Computed values

amorphous SiOₓ with x = 1.75 (modelled as Si40O70), reaction Si-O + HCl → Si-Cl + H-O of one molecule with one Si-O bond, at one 1.64 Å bond picked for a low product, with the attacked Si bonded to 3 O and 1 Si, and the leaving O to 2 Si at an angle of 139° to the bond, with the molecule beside it, before it reacts by r2SCAN+rVV10 (remark: the glass is a bond-switching model) => q_Bader(attacked Si) 2.53 e, AIM charge on the departing oxygen atom -1.64 e, Bader charge of the chlorine from the molecule -0.30 e, atoms-in-molecules (AIM) net charge of the transferred hydrogen 0.32 e